Formula, System, Theory, Remark, Change in the electrostatic potential step (vacuum above minus below) [mV], Switchable 2D polarization (half the magnitude of the change in the vertical dipole per area) [pC/m]
R-type H-MoTe2 homobilayer undergoing interlayer translation from AbA BcB to AbA CaC registry, "at -2% biaxial strain, sites lettered from the bottom, anions in capitals", HSE06-D3(BJ) on r2SCAN+rVV10 geometries, not checked against measurements, 83.3, 0.369
antiparallel bilayer of GaS on H-MoTe2 sliding from AbA BaaB to AbA CbbC stacking, "sites lettered from the bottom, anions in capitals, strained to a common lattice", HSE06-D3(BJ) on r2SCAN+rVV10 geometries, not checked against measurements, 14.7, 0.065
antiparallel SnSe2 bilayer undergoing an interlayer translation from the AbC AcB to the AbC BaC registry, "at -4% biaxial strain, sites lettered from the bottom, anions in capitals", HSE06-D3(BJ) on r2SCAN+rVV10 geometries, not checked against measurements, -9.9, 0.044
an antiparallel bilayer of PtS2 sliding from AbC AcB to AbC BaC stacking, "under a vertical pressure of 4 GPa, sites lettered from the bottom, anions in capitals", HSE06-D3(BJ) on r2SCAN+rVV10 geometries, not checked against measurements, -327.5, 1.450
bilayer of H-MoSTe (S-Mo-Te from the bottom) on WSe2 sliding from AbA BaB to AbA CbC stacking, "sites lettered from the bottom, anions in capitals, strained to a common lattice", HSE06-D3(BJ) on r2SCAN+rVV10 geometries, not checked against measurements, -32.1, 0.142
a parallel bilayer of WSe2 sliding from AbA BcB to AbA CaC stacking, "under a vertical pressure of 4 GPa, sites lettered from the bottom, anions in capitals", HSE06-D3(BJ) on r2SCAN+rVV10 geometries, not checked against measurements, 184.8, 0.818
α-In2Se3 bilayer whose upper layer (4-fold side down) shifts laterally from BcCaB to CaAbC over an AcBbA lower layer (4-fold side up), "under a vertical pressure of 2 GPa, sites lettered from the bottom, anions in capitals", HSE06-D3(BJ) on r2SCAN+rVV10 geometries, "not checked against measurements; a layer's own planes slip at some shifts, so it may keep its form only by symmetry", 0.9, 0.004